MS1 gives the titanium iridium silicide TiIrSi (Pnma) a volume per atom of 14.4 Å3/atom.
PET-MAD-S 1.6+D3(BJ) (machine-learned potential) gives BiSF (P3m1) a volume per atom of 20.4 Å3/atom.